crystal, space group, functional, remark, result
CaPd2Ge2, "I4/mmm, no. 139", DFT-r2SCAN, -, bulk modulus 97 GPa
Fr3Cu2Br7, "I4/mmm, no. 139", r²SCAN+rVV10, -, wavelength at the reflectance minimum 560 nm; R_min at the reflectivity dip 1 %
TiTe, "I4_1md, no. 109", DFT-r2SCAN, -, interband contribution to ε2 at 0.5 eV 42; interband contribution to ε2 at 0.75 eV 47; interband contribution to ε2 at 1 eV 29; interband contribution to ε2 at 1.25 eV 22; interband contribution to ε2 at 1.5 eV 18; interband contribution to ε2 at 2 eV 12
umbite-type K2TiSi3O9·H2O, -, DFT-r2SCAN, -, first-neighbor distance r(H–O) 0.98 Å; first-neighbor distance r(Si–O) 1.60 Å; first-neighbor distance r(Ti–O) 1.92 Å; first-neighbor distance r(K–O) 2.64 Å
Ba3Ga2SnO8, P-3m1, DFT-r2SCAN, -, n-type DOS effective mass 0.39 m_0; effective DOS Nc (T = 300 K) 6.2e+18 cm^-3; energy difference between the first and second conduction bands 2.25 eV; hole eff. mass 8.1 m_0; mh* (DOS) 12 m_0; effective density of states in the valence band at 300 K 9.9e+20 cm^-3
MgZnPbAs2, "P3m1, no. 156", DFT-r2SCAN, -, effective mass of holes in the a–b plane 0.22 m_0; hole mass parallel to the c-axis 0.15 m_0
LiTl2AlF6, "Fm-3m, no. 225", DFT-HSE06, -, theoretical Eg (direct) 5.51 eV; theoretical energy gap including spin-orbit interaction 5.29 eV; theoretical lowest direct energy gap with spin–orbit effects 5.29 eV
Ca4MgTa3N8, "R-3m, no. 166", DFT-r2SCAN, -, theoretical energy gap including spin-orbit interaction 0.00 eV
CuCd2F8, C2/m, DFT-r2SCAN, -, principal EFG component Vzz at the Cu site 6.81 ×10²¹ V/m²; Cu quadrupolar asymmetry parameter ηQ 0.15; absolute value of eQV_zz/h at the copper nucleus 36.2 MHz; maximum copper nuclear quadrupole resonance (NQR) frequency 18.2 MHz; principal EFG component Vzz at the Cd site 4.43 ×10²¹ V/m²; Cd quadrupolar asymmetry parameter ηQ 0.12
Pt3IrTe8, "C2/m, no. 12", r²SCAN+rVV10, -, mean Bader basin volume V_Bader of Pt 21.1 Å³; mean Bader basin volume V_Bader of Ir 20.3 Å³; mean Bader basin volume V_Bader of Te 26.8 Å³
Sr3Cu2Cd2Sb4, "P-3m1, no. 164", r²SCAN+SOC, -, valence-band spin splitting Δv 0.00 meV; VB spin-splitting coefficient α 0.00 eV Å; CB spin splitting 0.00 meV; conduction-band spin-splitting constant α 0.00 eV Å
Ba3LaAg4, "P4/mmm, no. 123", DFT-r2SCAN, -, "Ag 4d orbital occupancy per atom 9.9; silver 4d band centre (filled states only, Fermi level at zero) -4.96 eV"
Bi2ZrS5, "Cmcm, no. 63", DFT-HSE06, -, theoretical energy band gap 1.80 eV
C15H12N4O2, "P-1, no. 2", r²SCAN+rVV10, -, N 2p orbital occupancy per atom 3.6; occupied N 2p band center relative to the valence band maximum -4.71 eV
NbNiZn, "P6_3/mmc, no. 194", DFT-r2SCAN, -, interband contribution to ε2 at 0.5 eV 13; interband contribution to ε2 at 0.75 eV 21; interband contribution to ε2 at 1 eV 39; interband contribution to ε2 at 1.25 eV 54; interband contribution to ε2 at 1.5 eV 43; interband contribution to ε2 at 2 eV 34
LaPtSb, "P6_3/mmc, no. 194", r²SCAN+rVV10, -, V/N 25.2 A^3/atom
Cu3Ag5, "P4mm, no. 99", DFT-r2SCAN, -, plasma frequency ωp 8.25 eV; rms Fermi velocity ⟨v_F²⟩^(1/2) 12.2 ×10⁵ m/s; ρ0λ product 9.12 ×10⁻¹⁶ Ω m²; lowest free-carrier plasma energy 8.15 eV; maximum plasma frequency 8.30 eV; ρ × λ (best axis) 8.71 ×10⁻¹⁶ Ω m²
Nd3FeGaS7, "P6_3, no. 173", r²SCAN shifted to the HSE06 gap, -, static index of refraction (electronic only) 2.41; high-frequency relative permittivity 5.79; index of refraction n for 589 nm light 2.50; long-wavelength Δn 0.031; birefringence (λ = 589 nm) 0.047; absorption threshold for vertical transitions at α = 1 μm⁻¹ 3.41 eV
NaNb10O18, "P2_1/c, no. 14", DFT-r2SCAN, -, mean Bader basin volume V_Bader of Na 9.8 Å³; mean Bader basin volume V_Bader of Nb 10.9 Å³; mean Bader basin volume V_Bader of O 13.1 Å³
La2EuSi2, "P4/mbm, no. 127", DFT-r2SCAN, -, interband contribution to ε2 at 3 eV 11; interband contribution to ε2 at 5 eV 7.7
CuMnIn4S8, "R3m, no. 160", DFT-r2SCAN, -, absolute value of eQV_zz/h at the manganese nucleus 6.09 MHz; maximum manganese nuclear quadrupole resonance (NQR) frequency 1.83 MHz
Sc2CO, "R-3m, no. 166", DFT-r2SCAN, -, principal EFG component Vzz at the Sc site 1.02 ×10²¹ V/m²; Sc quadrupolar asymmetry parameter ηQ 0.00; absolute value of eQV_zz/h at the scandium nucleus 5.40 MHz; maximum scandium nuclear quadrupole resonance (NQR) frequency 1.16 MHz; principal EFG component Vzz at the C site 0.25 ×10²¹ V/m²; C quadrupolar asymmetry parameter ηQ 0.00
MoNi2, "Cmcm, no. 63", DFT-r2SCAN, "metallic, and in good metals electrons carry most of the heat", "κe (Wiedemann–Franz, 300 K) 44 W/m·K; bulk modulus divided by modulus of rigidity 2.84; speed of sound (longitudinal) 6.21 km s⁻¹; sound velocity vT (shear mode) 3.04 km s⁻¹; average sound speed v_avg 3.41 km s⁻¹; characteristic Debye temperature Θ 443 K; minimum lattice thermal conductivity 1.3 W/m·K"
Fr2NaCoF6, "C2/m, no. 12", r²SCAN+U, -, Co 3d orbital occupancy per atom 6.6; occupied Co 3d band center relative to the valence band maximum -4.26 eV; F 2p orbital occupancy per atom 5.7; occupied F 2p band center relative to the valence band maximum -1.80 eV
perovskite BaZrS3, Pnma, r²SCAN+rVV10, -, "b-axis hole mass mh,b 1.5 m_0; hole mass parallel to the c-axis 1.8 m_0; hole effective mass along [100] 1.8 m_0"
Na2CrZr2Se6, "C2/m, no. 12", DFT-r2SCAN, -, n-type DOS effective mass 1.9 m_0; effective DOS Nc (T = 300 K) 6.4e+19 cm^-3; energy difference from the first conduction band to the next with the same spin 0.03 eV; hole eff. mass 2.9 m_0; mh* (DOS) 3.5 m_0; effective density of states in the valence band at 300 K 1.7e+20 cm^-3
MnU2N3, "Immm, no. 71", DFT-r2SCAN, -, principal EFG component Vzz at the Mn site -4.18 ×10²¹ V/m²; Mn quadrupolar asymmetry parameter ηQ 0.22; absolute value of eQV_zz/h at the manganese nucleus 33.3 MHz; maximum manganese nuclear quadrupole resonance (NQR) frequency 9.90 MHz
Rb2KRuO4, C2, DFT-r2SCAN, -, mean Bader basin volume V_Bader of Rb 26.3 Å³; mean Bader basin volume V_Bader of K 20.0 Å³; mean Bader basin volume V_Bader of Ru 14.6 Å³; mean Bader basin volume V_Bader of O 18.0 Å³
Pu2F5, "Ibam, no. 72", r²SCAN+U, -, DOS at the Fermi level 1.27 per eV per atom
RbCdRhCl6, "P312, no. 149", r²SCAN+rVV10, -, ΔHf -1.40 eV/atom
La4FeGa3O12, "P-1, no. 2", r²SCAN+U, -, ΔHf -3.00 eV/atom
CaIrIn2Al2, Pmma, DFT-r2SCAN, -, ⟨ε2^inter⟩ (800–2500 nm) 17